Relaxed structures from a DFT study of the reaction O-H* + HfCp(NMe2)3 → O-Hf(C5H5)(NMe2)2* + HNMe2 (first ligand exchange) on hydroxylated hexagonal La2O3(0001), with 10.0 OH per nm²

They can include metastable forms, forms that only their symmetry keeps from distorting, and reference structures, such as a clean host or a free molecule. Many lattices were held, and may come from another functional. Learned potentials proposed many of the starting structures, and made any amorphous part.

A slab (11 C, 35 H, 1 Hf, 36 La, 3 N and 60 O atoms), relaxed in r2SCAN+rVV10 with the first 45 atoms held:
146
Lattice="11.7859 0 0 -5.893 10.2069 0 0 0 30" pbc="T T F"
O 1.963 1.134 6
O 5.892 1.134 6
O 9.82 1.134 6
O -0.001 4.536 6
O 3.927 4.536 6
O 7.856 4.536 6
O -1.966 7.938 6
O 1.963 7.938 6
O 5.892 7.938 6
La -0.001 2.267 6.603
La 3.928 2.267 6.603
La 7.856 2.267 6.603
La -1.965 5.67 6.603
La 1.963 5.67 6.603
La 5.892 5.67 6.603
La -3.93 9.072 6.603
La -0.001 9.072 6.603
La 3.928 9.072 6.603
O 3.926 0 8.106
O 7.855 0 8.106
O 11.784 0 8.106
O 1.962 3.402 8.106
O 5.891 3.402 8.106
O 9.82 3.402 8.106
O -0.002 6.805 8.106
O 3.926 6.805 8.106
O 7.855 6.805 8.106
La 1.96 1.131 9.585
La 5.888 1.131 9.585
La 9.817 1.131 9.585
La -0.005 4.533 9.585
La 3.924 4.533 9.585
La 7.853 4.533 9.585
La -1.969 7.936 9.585
La 1.96 7.936 9.585
La 5.888 7.936 9.585
O -0.004 2.265 10.241
O 3.924 2.265 10.241
O 7.853 2.265 10.241
O -1.968 5.668 10.241
O 1.96 5.668 10.241
O 5.889 5.668 10.241
O -3.933 9.07 10.241
O -0.004 9.07 10.241
O 3.924 9.07 10.241
O 1.879 1.15 12.043
O 5.871 1.063 12.009
O 9.893 1.189 12.037
O 5.898 7.93 11.955
O 3.968 4.571 12.11
O 7.779 4.559 12.085
O -1.894 7.868 12.11
O 1.94 7.92 12.142
O -0.008 4.553 12.236
La 3.885 2.221 12.678
La 7.851 2.207 12.699
La -2.067 5.629 12.744
La 2.034 5.647 12.744
La 5.885 5.778 12.729
La -3.937 9.043 12.714
La -0.004 9.095 12.671
La 3.999 9.119 12.737
La -0.006 2.261 12.796
O 5.793 2.779 14.238
O -5.671 9.862 14.224
O 3.651 0.127 14.348
O 2.393 3.191 14.303
O 9.182 3.248 14.347
O -3.998 7.055 14.277
O 4.079 7.286 14.268
O 8.194 0.231 14.391
H 5.872 3.658 14.696
O 0.036 8.749 15.014
O -1.566 5.822 15.122
O 1.74 5.837 15.119
O 5.835 5.183 15.263
O -0.115 2.353 15.455
La 1.841 1.117 15.57
La 5.909 7.775 15.737
La 5.785 0.827 15.837
La 3.67 4.577 15.836
La 8.09 4.754 15.791
La 2.133 8.064 15.834
La 9.557 1.44 15.941
La -1.934 7.976 15.959
La 0.048 4.619 16.161
O 7.332 2.563 16.704
O 3.799 2.239 16.751
O -4.039 9.274 16.806
O 4.474 9.505 16.751
O 3.91 6.723 17.117
O 0.129 6.902 17.234
O -3.808 6.634 17.344
O 1.728 10.005 17.31
O -1.924 3.694 17.384
H -4.035 8.802 17.646
H 4.081 9.305 17.61
O -1.131 9.683 17.567
H 3.523 2.228 17.698
H 7.416 2.435 17.658
H 5.657 4.102 17.689
O 2.143 4.538 17.967
H 2.026 5.503 18.032
H 1.126 9.841 18.049
H -1.851 10.109 18.044
H 3.699 6.67 18.065
H 0.041 7.283 18.114
H 0.751 2.754 18.244
H 1.122 0.999 18.264
H -2.124 3.74 18.324
H 7.965 6.398 18.278
C 5.51 4.123 18.76
C 1.118 1.934 18.861
H 5.609 6.28 19.225
H 5.317 1.96 19.251
N 2.424 2.226 19.415
H 2.871 0.148 19.479
H 0.348 1.751 19.636
C 5.37 2.986 19.591
C 5.523 5.265 19.583
H 0.643 5.775 19.82
H 0.932 7.532 19.784
H 3.086 8.419 19.82
Hf 3.149 4.225 19.888
N 2.683 6.344 19.993
C 2.847 1.037 20.138
C 1.267 6.576 20.231
H 4.466 7.439 20.348
C 3.383 7.538 20.422
H 3.837 1.149 20.583
C 5.296 3.432 20.932
C 5.386 4.846 20.926
H 2.154 0.769 20.953
H 1.041 6.643 21.309
H 0.974 2.382 21.457
H 3.152 7.804 21.471
N 2.224 4.049 21.734
H 5.17 2.811 21.809
H 5.344 5.488 21.794
C 1.364 3.011 22.254
H 3.121 5.818 22.452
H 0.503 3.452 22.783
C 2.573 4.948 22.818
H 1.878 2.359 22.984
H 1.675 5.316 23.341
H 3.197 4.449 23.581

A slab (11 C, 35 H, 1 Hf, 36 La, 3 N and 60 O atoms), relaxed in r2SCAN+rVV10 with the first 45 atoms held:
146
Lattice="11.7859 0 0 -5.893 10.2069 0 0 0 30" pbc="T T F"
O 1.963 1.134 6
O 5.892 1.134 6
O 9.82 1.134 6
O -0.001 4.536 6
O 3.927 4.536 6
O 7.856 4.536 6
O -1.966 7.938 6
O 1.963 7.938 6
O 5.892 7.938 6
La -0.001 2.267 6.603
La 3.928 2.267 6.603
La 7.856 2.267 6.603
La -1.965 5.67 6.603
La 1.963 5.67 6.603
La 5.892 5.67 6.603
La -3.93 9.072 6.603
La -0.001 9.072 6.603
La 3.928 9.072 6.603
O 3.926 0 8.106
O 7.855 0 8.106
O 11.784 0 8.106
O 1.962 3.402 8.106
O 5.891 3.402 8.106
O 9.82 3.402 8.106
O -0.002 6.805 8.106
O 3.926 6.805 8.106
O 7.855 6.805 8.106
La 1.96 1.131 9.585
La 5.888 1.131 9.585
La 9.817 1.131 9.585
La -0.005 4.533 9.585
La 3.924 4.533 9.585
La 7.853 4.533 9.585
La -1.969 7.936 9.585
La 1.96 7.936 9.585
La 5.888 7.936 9.585
O -0.004 2.265 10.241
O 3.924 2.265 10.241
O 7.853 2.265 10.241
O -1.968 5.668 10.241
O 1.96 5.668 10.241
O 5.889 5.668 10.241
O -3.933 9.07 10.241
O -0.004 9.07 10.241
O 3.924 9.07 10.241
O 5.872 1.063 12.004
O 1.885 1.152 12.034
O 9.894 1.205 12.037
O 5.891 7.926 11.96
O 3.966 4.567 12.108
O 7.776 4.566 12.082
O -1.896 7.856 12.131
O 1.943 7.916 12.144
O -0.004 4.551 12.224
La 3.891 2.217 12.681
La 7.844 2.212 12.701
La 5.88 5.771 12.734
La -3.945 9.05 12.705
La -0.002 9.093 12.656
La 3.997 9.137 12.73
La 0.003 2.261 12.802
La -2.062 5.608 12.758
La 2.032 5.64 12.753
O -5.681 9.921 14.196
O 3.633 0.08 14.348
O 5.8 2.77 14.251
O 2.424 3.154 14.312
O -4.013 7.056 14.284
O 4.069 7.328 14.277
O 8.194 0.26 14.392
O 9.135 3.264 14.364
H 5.849 3.652 14.712
O 0.054 8.762 14.992
O 1.738 5.817 15.124
O -1.587 5.827 15.155
O 5.804 5.178 15.285
O -0.118 2.418 15.466
La 1.815 1.124 15.574
La 5.888 7.766 15.726
La 5.811 0.819 15.837
La 8.067 4.765 15.816
La -1.964 8.002 15.837
La 2.14 8.056 15.811
La 9.565 1.477 15.933
La 3.617 4.518 15.909
La 0.067 4.68 16.304
O 3.864 2.133 16.736
O -4.01 9.234 16.75
O 4.504 9.536 16.745
O 7.296 2.589 16.762
O 3.91 6.737 17.115
O 0.217 7.019 17.268
O 1.767 10.007 17.319
O -1.949 3.706 17.431
O 7.93 6.665 17.377
H -4 8.628 17.506
H 4.048 9.359 17.577
O -1.068 9.575 17.593
H 3.54 2.062 17.659
H 7.413 2.424 17.706
O 2.032 4.275 17.84
H -0.068 7.756 17.83
H 5.491 4.354 17.911
H 0.718 2.3 17.966
H 1.138 9.864 18.039
H 3.865 6.576 18.061
H -1.794 9.966 18.092
H 1.097 0.555 18.187
H 7.968 6.428 18.31
H 9.626 3.683 18.369
C 1.02 1.535 18.687
H 1.585 6.36 18.715
C 5.177 4.26 18.944
N 2.269 1.904 19.332
H 5.187 2.056 19.254
H 0.171 1.422 19.386
H 5.02 6.379 19.621
H -3.204 10.055 19.613
C 5.071 3.049 19.668
Hf 2.685 3.963 19.668
H -0.222 5.307 19.702
N 1.657 6.265 19.735
C 4.946 5.323 19.848
H 3.243 7.663 19.843
H -0.306 7.074 19.88
H 1.627 8.382 19.961
C 2.694 0.8 20.174
C 0.25 6.174 20.17
C 2.239 7.514 20.245
H 3.705 0.951 20.558
H 2.033 0.643 21.043
C 4.789 3.367 21.018
H 0.399 2.128 21.08
C 4.712 4.771 21.127
H 0.201 6.052 21.251
H 2.304 7.484 21.335
N 1.579 3.829 21.459
H 4.628 2.664 21.823
C 0.589 2.86 21.861
H 4.516 5.326 22.032
H -0.376 3.342 22.109
H 2.386 5.599 22.286
C 1.809 4.719 22.576
H 0.894 2.305 22.768
H 0.864 5.083 23.019
H 2.358 4.22 23.397

A slab (11 C, 35 H, 1 Hf, 36 La, 3 N and 60 O atoms), relaxed in r2SCAN+rVV10 with the first 45 atoms held:
146
Lattice="11.7859 0 0 -5.893 10.2069 0 0 0 30" pbc="T T F"
O 1.963 1.134 6
O 5.891 1.134 6
O 9.82 1.134 6
O -0.001 4.536 6
O 3.927 4.536 6
O 7.856 4.536 6
O -1.966 7.938 6
O 1.963 7.938 6
O 5.891 7.938 6
La -0.001 2.267 6.603
La 3.928 2.267 6.603
La 7.856 2.267 6.603
La -1.965 5.67 6.603
La 1.963 5.67 6.603
La 5.892 5.67 6.603
La -3.93 9.072 6.603
La -0.001 9.072 6.603
La 3.928 9.072 6.603
O 3.926 0 8.106
O 7.855 0 8.106
O 11.784 0 8.106
O 1.962 3.402 8.106
O 5.891 3.402 8.106
O 9.82 3.402 8.106
O -0.002 6.805 8.106
O 3.926 6.805 8.106
O 7.855 6.805 8.106
La 1.96 1.131 9.585
La 5.888 1.131 9.585
La 9.817 1.131 9.585
La -0.005 4.533 9.585
La 3.924 4.533 9.585
La 7.853 4.533 9.585
La -1.969 7.936 9.585
La 1.96 7.936 9.585
La 5.888 7.936 9.585
O -0.004 2.265 10.241
O 3.924 2.265 10.241
O 7.853 2.265 10.241
O -1.968 5.668 10.241
O 1.96 5.668 10.241
O 5.889 5.668 10.241
O -3.933 9.07 10.241
O -0.004 9.07 10.241
O 3.924 9.07 10.241
O 5.896 7.933 11.948
O 1.885 1.149 12.038
O 5.867 1.058 12.006
O 9.882 1.202 12.04
O 3.971 4.558 12.117
O 7.779 4.562 12.075
O -1.884 7.862 12.129
O 1.94 7.924 12.132
O -0.003 4.557 12.255
La 3.889 2.211 12.679
La 7.835 2.211 12.71
La 5.883 5.781 12.721
La -3.942 9.046 12.696
La 0.008 9.094 12.689
La 3.993 9.126 12.735
La -0.005 2.257 12.788
La -2.07 5.618 12.755
La 2.047 5.66 12.751
O 4.082 7.276 14.221
O -5.681 9.866 14.202
O 5.759 2.729 14.284
O 2.418 3.148 14.33
O -3.967 7.09 14.29
O 3.631 0.061 14.362
O 8.168 0.27 14.393
O 9.12 3.278 14.379
H 5.904 3.623 14.692
O 0.057 8.712 15.048
O -1.547 5.826 15.146
O 1.78 5.791 15.12
O 5.879 5.178 15.209
O -0.144 2.361 15.384
La 1.817 1.112 15.562
La 5.882 7.767 15.712
La 3.729 4.522 15.834
La -2.027 8.015 15.823
La 5.788 0.793 15.897
La 9.532 1.446 15.937
La 8.095 4.759 15.857
La 2.152 8.007 15.901
La 0.066 4.615 16.148
O 4.447 9.494 16.716
O 3.82 2.195 16.791
O 7.294 2.588 16.77
O -4.108 9.268 16.784
O 3.951 6.693 17.049
O 1.73 10.025 17.333
O -1.893 3.666 17.398
O -3.645 6.673 17.364
O 0.497 6.773 17.416
O -1.191 9.551 17.549
H -4.03 8.788 17.617
H 4.112 9.287 17.597
H 3.485 2.07 17.71
H 7.385 2.405 17.714
H 0.936 2.594 17.762
O 2.213 4.456 17.956
H 1.96 5.401 18.005
H 6.048 5.434 18.022
H 4.006 6.344 17.984
H 0.113 7.332 18.103
H -1.875 9.937 18.108
H 1.196 9.862 18.121
H 0.852 0.854 18.174
H -2.09 3.672 18.34
H 5.253 3.867 18.287
H -3.624 6.543 18.317
C 0.988 1.874 18.58
C 5.574 4.794 18.79
H 0.086 2.06 19.201
H 4.752 1.388 19.3
N 2.226 2.009 19.313
N 4.471 5.471 19.439
H 5.5 7.321 19.415
H 6.367 4.49 19.496
H -0.051 5.053 19.706
H -3.54 10.131 19.745
H 6.277 2.079 19.888
Hf 2.948 3.987 19.925
C 4.961 6.651 20.115
C 5.252 1.779 20.188
C 2.261 0.9 20.258
H 1.759 6.924 20.301
C 0.677 4.991 20.505
H 4.139 7.232 20.541
H 1.324 0.839 20.846
N 4.525 2.882 20.765
C 1.641 5.976 20.811
H 5.38 0.938 20.895
H 5.67 6.418 20.931
H 3.083 1.001 20.963
H 0.342 2.953 21.349
C 0.896 3.882 21.354
H 6.289 3.679 21.648
C 5.258 3.378 21.911
C 2.443 5.487 21.872
C 1.984 4.192 22.208
H 3.269 6.009 22.334
H 4.776 4.25 22.357
H 5.352 2.609 22.699
H 2.404 3.54 22.961

A slab (11 C, 35 H, 1 Hf, 36 La, 3 N and 60 O atoms), relaxed in r2SCAN+rVV10 with the first 45 atoms held:
146
Lattice="11.7859 0 0 -5.893 10.2069 0 0 0 30" pbc="T T F"
O 1.963 1.134 6
O 5.891 1.134 6
O 9.82 1.134 6
O -0.001 4.536 6
O 3.927 4.536 6
O 7.856 4.536 6
O -1.966 7.938 6
O 1.963 7.938 6
O 5.891 7.938 6
La -0.001 2.267 6.603
La 3.928 2.267 6.603
La 7.856 2.267 6.603
La -1.965 5.67 6.603
La 1.963 5.67 6.603
La 5.892 5.67 6.603
La -3.93 9.072 6.603
La -0.001 9.072 6.603
La 3.928 9.072 6.603
O 3.926 0 8.106
O 7.855 0 8.106
O 11.784 0 8.106
O 1.962 3.402 8.106
O 5.891 3.402 8.106
O 9.82 3.402 8.106
O -0.002 6.805 8.106
O 3.926 6.805 8.106
O 7.855 6.805 8.106
La 1.96 1.131 9.585
La 5.888 1.131 9.585
La 9.817 1.131 9.585
La -0.005 4.533 9.585
La 3.924 4.533 9.585
La 7.853 4.533 9.585
La -1.969 7.936 9.585
La 1.96 7.936 9.585
La 5.888 7.936 9.585
O -0.004 2.265 10.241
O 3.924 2.265 10.241
O 7.853 2.265 10.241
O -1.968 5.668 10.241
O 1.96 5.668 10.241
O 5.889 5.668 10.241
O -3.933 9.07 10.241
O -0.004 9.07 10.241
O 3.924 9.07 10.241
O 5.872 1.062 12.006
O 1.877 1.152 12.043
O 9.894 1.19 12.033
O 5.9 7.931 11.954
O 3.967 4.571 12.108
O 7.781 4.559 12.086
O -1.895 7.868 12.108
O 1.938 7.918 12.144
O -0.006 4.552 12.233
La 3.887 2.22 12.679
La 7.851 2.206 12.698
La -2.065 5.628 12.745
La 2.034 5.645 12.747
La 5.884 5.779 12.726
La -3.937 9.047 12.714
La -0.005 9.095 12.671
La 3.998 9.12 12.734
La -0.009 2.262 12.798
O 5.798 2.771 14.237
O -5.674 9.873 14.221
O 3.651 0.133 14.348
O 2.408 3.193 14.31
O 9.188 3.242 14.34
O -3.994 7.055 14.276
O 4.078 7.282 14.261
O 8.201 0.219 14.388
H 5.869 3.651 14.694
O 0.03 8.749 15.015
O -1.563 5.814 15.13
O 1.733 5.838 15.128
O 5.834 5.18 15.257
O -0.107 2.368 15.465
La 1.844 1.125 15.574
La 5.91 7.777 15.733
La 5.779 0.824 15.842
La 3.672 4.588 15.84
La 8.089 4.748 15.782
La 2.132 8.07 15.825
La 9.565 1.44 15.936
La -1.94 7.972 15.96
La 0.046 4.63 16.192
O 7.338 2.555 16.691
O 3.803 2.249 16.766
O -4.04 9.269 16.798
O 4.491 9.516 16.754
O 3.915 6.745 17.106
O 0.122 6.913 17.25
O -3.815 6.63 17.332
O 1.725 10.002 17.307
O -1.934 3.688 17.388
H 7.421 2.433 17.645
H -4.038 8.811 17.646
H 4.096 9.302 17.609
O -1.158 9.688 17.568
H 3.576 2.254 17.725
H 5.682 4.033 17.68
O 2.179 4.589 18.002
H 2.056 5.553 18.033
H -1.894 10.122 18.012
H 0.977 2.67 18.053
H 3.698 6.708 18.057
H 0.039 7.306 18.125
H 1.149 9.843 18.067
H 1.358 0.939 18.32
H 9.629 3.728 18.323
H 7.943 6.386 18.263
C 1.272 1.933 18.803
C 5.572 4.131 18.752
H 5.68 6.316 19.065
H 5.374 2.006 19.397
H 0.415 1.829 19.497
N 2.499 2.317 19.46
C 5.609 5.327 19.494
H 3.182 0.31 19.718
C 5.444 3.053 19.662
H 0.759 5.909 19.845
H 1.072 7.66 19.755
H 3.224 8.526 19.844
Hf 3.231 4.315 19.893
N 2.81 6.45 19.962
C 1.402 6.712 20.222
C 2.9 1.204 20.307
H 4.619 7.518 20.266
C 3.541 7.622 20.4
H 3.749 1.458 20.944
C 5.501 5 20.864
H 2.087 0.877 20.975
C 5.406 3.591 20.97
H 1.198 6.809 21.302
H 0.918 2.632 21.377
H 3.365 7.853 21.467
N 2.308 4.165 21.736
H 5.486 5.7 21.688
H 5.304 3.033 21.89
C 1.314 3.226 22.2
H 3.344 5.839 22.492
H 0.466 3.758 22.665
C 2.696 5.029 22.833
H 1.707 2.534 22.966
H 1.819 5.489 23.316
H 3.234 4.474 23.623

A slab (11 C, 35 H, 1 Hf, 36 La, 3 N and 60 O atoms), relaxed in r2SCAN+rVV10 with the first 45 atoms held:
146
Lattice="11.7859 0 0 -5.893 10.2069 0 0 0 30" pbc="T T F"
O 1.963 1.134 6
O 5.891 1.134 6
O 9.82 1.134 6
O -0.001 4.536 6
O 3.927 4.536 6
O 7.856 4.536 6
O -1.966 7.938 6
O 1.963 7.938 6
O 5.891 7.938 6
La -0.001 2.267 6.603
La 3.928 2.267 6.603
La 7.856 2.267 6.603
La -1.965 5.67 6.603
La 1.963 5.67 6.603
La 5.892 5.67 6.603
La -3.93 9.072 6.603
La -0.001 9.072 6.603
La 3.928 9.072 6.603
O 3.926 0 8.106
O 7.855 0 8.106
O 11.784 0 8.106
O 1.962 3.402 8.106
O 5.891 3.402 8.106
O 9.82 3.402 8.106
O -0.002 6.805 8.106
O 3.926 6.805 8.106
O 7.855 6.805 8.106
La 1.96 1.131 9.585
La 5.888 1.131 9.585
La 9.817 1.131 9.585
La -0.005 4.533 9.585
La 3.924 4.533 9.585
La 7.853 4.533 9.585
La -1.969 7.936 9.585
La 1.96 7.936 9.585
La 5.888 7.936 9.585
O -0.004 2.265 10.241
O 3.924 2.265 10.241
O 7.853 2.265 10.241
O -1.968 5.668 10.241
O 1.96 5.668 10.241
O 5.889 5.668 10.241
O -3.933 9.07 10.241
O -0.004 9.07 10.241
O 3.924 9.07 10.241
O 5.872 1.06 12.002
O 9.89 1.183 12.031
O 5.902 7.931 11.952
O 1.88 1.158 12.05
O 3.973 4.574 12.104
O 7.776 4.552 12.091
O -1.893 7.872 12.112
O 1.939 7.917 12.148
O -0.008 4.554 12.228
La 3.892 2.227 12.677
La 7.849 2.199 12.697
La -2.067 5.629 12.734
La 2.034 5.641 12.747
La 5.885 5.783 12.731
La -3.94 9.05 12.71
La -0.003 9.096 12.679
La 4.001 9.113 12.741
La -0.017 2.264 12.792
O 5.801 2.747 14.248
O -5.667 9.87 14.224
O 3.669 0.139 14.348
O 2.402 3.235 14.291
O 9.194 3.222 14.333
O -3.995 7.065 14.268
O 4.085 7.282 14.279
O 8.225 0.188 14.404
H 5.866 3.629 14.7
O 0.039 8.751 15.029
O -1.563 5.809 15.103
O 1.733 5.869 15.13
O 5.836 5.172 15.252
O -0.109 2.366 15.441
La 1.848 1.146 15.551
La 3.671 4.61 15.837
La 8.09 4.727 15.771
La 5.934 7.775 15.76
La 2.14 8.084 15.826
La 5.74 0.82 15.885
La 9.572 1.428 15.933
La -1.975 7.966 15.927
La 0.048 4.627 16.157
O 3.798 2.27 16.732
O 7.336 2.545 16.695
O -4.066 9.275 16.755
O 4.497 9.509 16.769
O 3.911 6.752 17.132
O 7.984 6.577 17.287
O 0.054 6.913 17.266
O 1.698 10.011 17.342
O -1.917 3.673 17.373
H 4.165 9.246 17.635
O -1.3 9.682 17.569
H 3.57 2.21 17.687
H 7.424 2.472 17.653
H 5.668 4.047 17.694
H -3.79 9.202 17.676
O 2.155 4.577 17.987
H 2.066 5.544 18.042
H -0.547 9.259 18.003
H 0.873 2.719 18.115
H 3.701 6.688 18.081
H 1.276 0.979 18.241
H 7.963 6.573 18.248
H 0.034 7.017 18.222
H -2.129 3.786 18.305
H 1.619 10.014 18.301
C 1.208 1.936 18.796
C 5.54 4.109 18.766
H 5.66 6.28 19.148
H 5.311 1.966 19.34
N 2.454 2.284 19.433
H 3.292 0.329 19.484
H 0.383 1.769 19.517
C 5.571 5.281 19.546
C 5.395 3.003 19.64
H 0.99 7.588 19.761
H 3.156 8.466 19.837
Hf 3.185 4.251 19.893
H 0.694 5.828 19.873
N 2.735 6.392 19.985
C 2.911 1.106 20.168
C 1.327 6.645 20.237
H 4.536 7.462 20.311
C 3.456 7.569 20.418
H 2.096 0.661 20.761
H 3.705 1.353 20.876
C 5.441 4.912 20.904
C 5.34 3.501 20.963
H 1.115 6.754 21.315
H 1.023 2.409 21.444
H 3.257 7.824 21.476
N 2.262 4.081 21.739
H 5.413 5.586 21.749
H 5.218 2.915 21.864
C 1.403 3.035 22.249
H 3.176 5.835 22.469
H 0.537 3.468 22.777
C 2.611 4.973 22.827
H 1.918 2.382 22.977
H 1.713 5.353 23.342
H 3.22 4.463 23.596

A slab (11 C, 35 H, 1 Hf, 36 La, 3 N and 60 O atoms), relaxed in r2SCAN+rVV10 with the first 45 atoms held:
146
Lattice="11.7859 0 0 -5.893 10.2069 0 0 0 30" pbc="T T F"
O 1.963 1.134 6
O 5.892 1.134 6
O 9.82 1.134 6
O -0.001 4.536 6
O 3.927 4.536 6
O 7.856 4.536 6
O -1.966 7.938 6
O 1.963 7.938 6
O 5.892 7.938 6
La -0.001 2.267 6.603
La 3.928 2.267 6.603
La 7.856 2.267 6.603
La -1.965 5.67 6.603
La 1.963 5.67 6.603
La 5.892 5.67 6.603
La -3.93 9.072 6.603
La -0.001 9.072 6.603
La 3.928 9.072 6.603
O 3.926 0 8.106
O 7.855 0 8.106
O 11.784 0 8.106
O 1.962 3.402 8.106
O 5.891 3.402 8.106
O 9.82 3.402 8.106
O -0.002 6.805 8.106
O 3.926 6.805 8.106
O 7.855 6.805 8.106
La 1.96 1.131 9.585
La 5.888 1.131 9.585
La 9.817 1.131 9.585
La -0.005 4.533 9.585
La 3.924 4.533 9.585
La 7.853 4.533 9.585
La -1.969 7.936 9.585
La 1.96 7.936 9.585
La 5.888 7.936 9.585
O -0.004 2.265 10.241
O 3.924 2.265 10.241
O 7.853 2.265 10.241
O -1.968 5.668 10.241
O 1.96 5.668 10.241
O 5.889 5.668 10.241
O -3.933 9.07 10.241
O -0.004 9.07 10.241
O 3.924 9.07 10.241
O 5.879 1.046 12.011
O 1.894 1.16 12.033
O 5.883 7.931 11.953
O 9.883 1.168 12.051
O 3.976 4.57 12.097
O 7.779 4.568 12.074
O -1.907 7.885 12.132
O 1.937 7.915 12.127
O -0.001 4.568 12.269
La 3.904 2.219 12.669
La 7.852 2.224 12.681
La -2.071 5.63 12.748
La 5.885 5.78 12.732
La -3.968 9.075 12.736
La 0.002 9.077 12.676
La 0 2.248 12.781
La 2.053 5.656 12.751
La 3.99 9.097 12.753
O 5.848 2.789 14.202
O 6.008 9.848 14.21
O 2.46 3.214 14.301
O 9.203 3.266 14.329
O -4.051 7.155 14.292
O 4.063 7.218 14.279
O 3.653 0.165 14.385
O 8.089 0.282 14.427
H 5.88 3.663 14.678
O -1.677 5.861 15.107
O 1.739 5.855 15.14
O 0.047 8.701 15.052
O -0.073 2.33 15.302
O 5.87 5.173 15.258
La 5.906 0.818 15.739
La 1.955 1.298 15.685
La 5.888 7.804 15.716
La 9.666 1.417 15.826
La 3.681 4.606 15.837
La 8.075 4.684 15.847
La -2.018 8.003 15.905
La 2.073 7.989 15.997
La 0.009 4.605 16.084
O 4.147 2.272 16.641
O 4.141 9.337 16.61
O 7.489 2.405 16.729
O -4.15 9.407 16.873
O -1.854 3.652 17.337
O 3.858 6.551 17.263
O -3.843 6.67 17.306
O 0.039 6.849 17.272
O 1.841 3.533 17.362
O -1.197 9.692 17.506
H 4.005 2.302 17.593
H 3.997 9.365 17.587
H 7.537 2.183 17.689
H -4.092 8.92 17.702
O 1.572 9.827 17.849
H 0.626 9.623 17.994
H -1.926 10.133 17.952
H -0.26 0.572 18.152
H 3.972 6.733 18.199
H -0.076 7.011 18.213
H 1.861 3.523 18.324
H 9.631 3.639 18.25
H 7.96 6.54 18.26
H 5.616 2.888 18.732
H 5.677 8.385 18.702
H 10.243 1.606 18.835
C 10.894 0.746 19.043
H 5.429 1.163 19.119
H 7.712 3.979 19.064
H 1.758 7.128 19.401
N 4.221 9.77 19.376
C 5.875 2.101 19.465
H -0.436 8.696 19.464
N 7.314 1.976 19.608
C 5.097 8.646 19.607
H -0.221 1.058 19.86
C 7.854 3.282 19.916
H 4.531 7.762 19.908
Hf 8.167 0.055 20.008
H 8.918 3.214 20.162
C 1.484 7.812 20.196
C 0.329 8.626 20.229
H 5.39 2.384 20.418
H 5.841 8.845 20.398
H 7.354 3.76 20.775
C 2.231 8.071 21.371
C 0.374 9.4 21.416
H 10.954 0.087 21.633
N 9.11 1.106 21.594
H 3.169 7.613 21.654
H -0.364 10.127 21.731
H 7.324 2.091 22.14
C 1.544 9.043 22.125
C 10.304 0.674 22.281
C 8.321 1.874 22.533
H 10.888 1.53 22.663
H 8.798 2.835 22.793
H 1.868 9.457 23.068
H 10.072 0.046 23.166
H 8.183 1.335 23.49

A slab (9 C, 28 H, 1 Hf, 36 La, 2 N and 60 O atoms), relaxed in r2SCAN+rVV10 with the first 45 atoms held:
136
Lattice="11.7859 0 0 -5.893 10.2069 0 0 0 30" pbc="T T F"
O 1.963 1.134 6
O 5.891 1.134 6
O 9.82 1.134 6
O -0.001 4.536 6
O 3.927 4.536 6
O 7.856 4.536 6
O -1.966 7.938 6
O 1.963 7.938 6
O 5.891 7.938 6
La -0.001 2.267 6.603
La 3.928 2.267 6.603
La 7.856 2.267 6.603
La -1.965 5.67 6.603
La 1.963 5.67 6.603
La 5.892 5.67 6.603
La -3.93 9.072 6.603
La -0.001 9.072 6.603
La 3.928 9.072 6.603
O 3.926 0 8.106
O 7.855 0 8.106
O 11.784 0 8.106
O 1.962 3.402 8.106
O 5.891 3.402 8.106
O 9.82 3.402 8.106
O -0.002 6.805 8.106
O 3.926 6.805 8.106
O 7.855 6.805 8.106
La 1.96 1.131 9.585
La 5.888 1.131 9.585
La 9.817 1.131 9.585
La -0.005 4.533 9.585
La 3.924 4.533 9.585
La 7.853 4.533 9.585
La -1.969 7.936 9.585
La 1.96 7.936 9.585
La 5.888 7.936 9.585
O -0.004 2.265 10.241
O 3.924 2.265 10.241
O 7.853 2.265 10.241
O -1.968 5.668 10.241
O 1.96 5.668 10.241
O 5.889 5.668 10.241
O -3.933 9.07 10.241
O -0.004 9.07 10.241
O 3.924 9.07 10.241
O 5.896 1.039 12.016
O 9.883 1.151 12.031
O 4.002 4.567 12.049
O 5.92 7.945 11.963
O 1.872 1.188 12.063
O 7.815 4.559 12.099
O -1.961 7.915 12.125
O 1.885 7.871 12.116
O -0.014 4.573 12.3
La 3.925 2.234 12.692
La 7.875 2.212 12.674
La 5.884 5.772 12.722
La -3.976 9.122 12.725
La -0.011 9.067 12.667
La 3.94 9.053 12.715
La -0.032 2.268 12.799
La -2.068 5.648 12.778
La 2.082 5.633 12.769
O 5.944 2.764 14.198
O 4.039 7.053 14.172
O 9.315 3.129 14.315
O -4.019 7.346 14.312
O 5.573 9.809 14.338
O 8.132 0.008 14.405
O 3.66 0.319 14.394
O 2.667 3.332 14.378
H 5.914 3.644 14.663
O -0.102 8.634 15.032
O 5.988 5.18 15.213
O -1.789 5.76 15.177
O 1.655 5.928 15.154
O 0.175 2.341 15.308
La 5.853 0.774 15.732
La 9.926 1.212 15.692
La 5.907 7.775 15.686
La 3.748 4.803 15.843
La 2.044 8.09 15.83
La 2.236 1.472 15.923
La -2.155 7.955 15.934
La 8.116 4.436 15.957
La 0.006 4.603 16.119
O 7.687 2.082 16.66
O 4.486 2.598 16.728
O -4.426 9.445 16.695
O 7.872 6.584 17.225
O 4.001 6.796 17.15
O -1.773 3.555 17.348
O 3.615 9.6 17.257
O -1.848 10.056 17.308
O 1.957 3.711 17.392
O -0.168 6.977 17.399
H 7.503 1.951 17.628
H -4.013 9.37 17.564
H 4.396 2.459 17.678
O 0.98 9.554 17.673
H 3.975 7.477 17.832
H 0.388 8.795 17.85
H 11.541 0.389 17.913
H 9.936 2.891 18.063
H 7.792 6.594 18.184
H -1.418 10.162 18.162
H 2.126 3.703 18.339
H -0.28 6.747 18.329
H 0.282 1.978 18.552
C -0.256 1.039 18.791
Hf 2.673 10.105 18.92
H 6.679 3.609 19.049
H 2.192 6.897 19.065
N 10.178 1.292 19.25
H 8.43 3.365 19.223
N 7.271 1.605 19.389
H 5.154 1.862 19.379
H 0.351 0.521 19.561
C 7.46 3.028 19.587
H 5.718 0.218 19.747
H 4.671 7.723 19.741
C 2.436 7.677 19.776
C 5.951 1.276 19.884
C 3.736 8.114 20.123
H -1.163 3.086 20.316
C 10.267 2.054 20.486
H 0.433 8.35 20.474
C 1.51 8.444 20.519
H 7.375 3.325 20.647
H 5.843 1.501 20.96
H 9.301 2.111 20.991
C 3.609 9.154 21.074
H -0.802 1.594 21.189
C 2.232 9.353 21.326
H 4.424 9.696 21.529
H 1.807 10.089 21.994
